Calculated properties

r²SCAN+rVV10 run on Zn15Be (No. 187) finished: E_f = 0.03 eV per atom
r2SCAN meta-GGA run on Hf2GeSiO8 (P-1) finished: total magnetic moment per atom = 0.00 μB/atom
r²SCAN+rVV10 run on Ac2LiNaO2Te2 (No. 129), (001) facet finished: semilocal EA = 1.12 eV, IE (semilocal DFT) = 3.78 eV
r²SCAN+rVV10 run on Sr3BSbN2 (Pm-3m), (100) surface (remark: may be polar) finished: surface energy σ = 1.07 J/m^2
the study of a defect (r²SCAN, against HSE06's band edges) run on AlInO3 (No. 12), H_i finished: defect formation energy (DFE) with EF at the center of the band gap, under defect-favoring growth conditions = -0.16 eV
G0W0 with spin-orbit coupling run on Cs10Si4Te3 (No. 111) finished: calculated bandgap = 2.33 eV
DD-r²SCANH with spin-orbit coupling run on Y3SbS6 (No. 148) finished: offset of the lowest direct gap above the band gap computed with DD-r²SCANH = 0.22 eV
r2SCAN meta-GGA run on Mo6CuLi11O24 (No. 1), (1-10) facet finished: surface energy σ = 0.45 J/m^2